Computed values

Formula & Space group & System & Theory & Conduction band minimum below the vacuum level [eV] \\
\hline
orthorhombic ZrP$_2$O$_7$ (zirconium(IV) pyrophosphate) & Pnnm, no. 58 & (001) face, film thickness 8.2 Å & LDA & 5.8 \\
ZnInAsTe & R3m & (11-20) surface, 4.3 Å film & r2SCAN+rVV10 & 3.5 \\
tetragonal Y$_5$AsSb$_4$(100) surface & I4/mmm, no. 139 & film thickness 4.3 Å & HSE12 & 3.4 \\
trigonal CdPb$_2$STe$_2$(10$\bar{1}$0) surface & P$\bar{3}$m1, no. 164 & film thickness 11.3 Å & HISS+SOC & 4.3 \\